| Crystal | Space group | System | Theory | Remark | Substitutional energy [eV] |
|---|---|---|---|---|---|
| tetragonal Rb2PoCl6 | I4/m, #87 | Po-site vanadium, site fraction 1/4 | PBEsol | - | -1.85 |
| NiAs-type TiSe | P63/mmc | Fe substituting for Ti, 1 in 18 | r2SCAN | doubtful: the cells may be in different spin or electronic states, so their differences needn't come from the stated change | 1.13 |
| Zn2SiO4 | I-42d | Mo substituting for Si, 1 in 6 | SCAN+rVV10 | doubtful: it includes the strain energy of another functional's geometry | 5.07 |
| cubic ordered Hf0.5Zr0.5Zn2 | F-43m, #216 | Ti_Hf defect, site fraction 1/4 | LDA | doubtful | 0.03 |